Simulation summary

[rev-vdW-DF2] free-standing 2H-WSe2 monolayer with an adsorbed Ca atom (remark: not checked against measurements): binding energy of the free neutral atom to the sheet (positive if bound) = 0.89 eV
[r2SCAN+rVV10] free-standing (10-10) film of 4 cation layers cut from hexagonal (P-3m1) La2O3, indexed on a 3.9 × 3.9 × 6.1 Å cell, 2×1 cell, with 2 H2O taken up on each face per 48 Å² cell (remark: not checked against measurements): ΔE with bulk hexagonal (P-3m1) and free H2O at 0 K as references = 32.6 meV per cation
[rev-vdW-DF2] H2 on Al-terminated γ-TiAl(110) with 7.3 I nm⁻² preadsorbed, 1.37 nm² cell (remark: this method missed its lab check on clean surfaces; the surface itself rearranges; the layer rearranges into a lower form than its reference; an adsorbed state may be short-lived; the search may have missed a lower arrangement of the layer; may include a further rebuilding of the surface): adsorbate binding energy (negative = attractive) = -0.05 eV, adsorption energy penalty vs. the clean surface (positive = weaker binding) = 0.00 eV
[r²SCAN] one excess Y atom in organosilicate low-k dielectric (SiCOH) with 1/4 of bridges as CH2, charge +3, mean over cells' lowest sites (remark: the glass is a bond-switching model): Bader charge on the Y atom = 2.33 e, net spin moment = 0.0 μ_B
[PBE0-D3(BJ)//ωB97X-D3(BJ)] product adduct in the gas-phase ligand-exchange reaction of NbH3F2 with SiH4 to give NbH4F and SiH3F, singlet (remark: not checked against measurements): enthalpy change from the free reactants at 298 K = -3.2 kJ/mol
[binary-encounter-Bethe (BEB) theory on G0W0 levels//ωB97X-D3(BJ)] gaseous NbF5(CO), name: carbonylpentafluoroniobium (remark: not checked against measurements): ⟨σ_ion v⟩ for Maxwellian electrons at kT_e = 2 eV = 2.8e-17 m³/s, ⟨σ_ion v⟩ for Maxwellian electrons at kT_e = 3 eV = 5.1e-16 m³/s, ⟨σ_ion v⟩ for Maxwellian electrons at kT_e = 5 eV = 6.2e-15 m³/s, ⟨σ_ion v⟩ for Maxwellian electrons at kT_e = 10 eV = 5e-14 m³/s
[rev-vdW-DF2] solid Ag4(C10H17N2)4 (C10H17N2 has SMILES CC1(C)CC2CC(C)(C)[N-]C2=N1), molecular crystal, space group Fddd, 2 formula units per primitive cell, an ordered model of a disordered crystal: volumetric mass density = 1.732 g/cc, minimum cell length = 11.205 Å, length of the second-longest crystallographic axis = 22.776 Å, largest lattice constant = 32.843 Å, wavenumber of the lowest-lying optical phonon at the Brillouin zone center = 30 cm^-1
[rev-vdW-DF2] O migration toward the interior of θ-CuAl2 at its Al-terminated (001) surface, the most weakly bound atom of an adsorbed layer of 5.5 O atoms/nm² (4 per cell), with the others left on the surface, from its most stable site up to 2.15 Å deep to that 2.15 to 5 Å deep (remark: not checked against measurements; not the effective barrier, as the route passes a lower minimum that would trap the atom): transition-state energy relative to the initial state, excluding zero-point energy = 1.42 eV
[r2SCAN-D4//rev-vdW-DF2] solid Zn(C13H22N)(Et) (C13H22N has SMILES Cc1c(C)c(CCN(C)C)[c-](C)c1C), molecular crystal, space group P21/c, 8 formula units per primitive cell (remark: the same calculation in rev-vdW-DF2 missed its lab check on differences between like compounds; the molecule's bonding changes as it leaves the crystal): static sublimation energy without vibrational contributions = 107.5 kJ/mol, subl. enthalpy (298 K, ΔE_static − 2RT approximation) = 102.5 kJ/mol, DFT-D4 dispersion term in the electronic sublimation energy = 66.8 kJ/mol
[PBE0-D3(BJ)/SMD//B3LYP-D4] aqueous-phase reaction H2O2 + Si(OH)3(OS(O)2(OH)) → H2SO4 + Si(OH)3(OOH), undissociated molecules at 1 mol/L in pure water, no explicit solvent (remark: checked against only a few measurements): Gibbs free energy of reaction at 25 °C = 10.8 kJ/mol
[ωB97M-V//r2SCAN+rVV10] α-cristobalite SiO2(101) surface with a single-silanol density of 4.9 nm⁻², reaction O-Sb(OEt)2* + H2S → O-Sb(OEt)(SH)* + EtOH (co-reactant's ligand exchange; following O-H* + Sb(OEt)3 → O-Sb(OEt)2* + EtOH; the grafted Sb is bonded to one O of the surface), 1.63 nm² cell (remark: not checked against measurements): adsorption energy before reaction, E(adsorbed) − E(separated) = -0.41 eV, overall reaction energy, from separated reactants to separated products = 0.08 eV, E(adsorbed products) − E(separated reactants), before desorption = 0.05 eV, E_des (product) = 0.03 eV
[r2SCAN+rVV10] free-standing (100) slab of antipolar orthorhombic (Pbca) ZrO2 with 6 cation layers, indexed on a 10.1 × 5.3 × 5.1 Å cell, with 1 × (O replaced by 2 Cl) on each face per 27 Å² cell (remark: not checked against measurements; the bare film is only metastable): substitution energy per O replaced with 2 Cl, relative to the clean slab, with HCl as reactant and H2O as by-product (negative if exothermic) = -1.701 eV, ionisation potential shift relative to the clean slab (measured from the bulk valence band maximum, averaged over the two faces) = 1.26 eV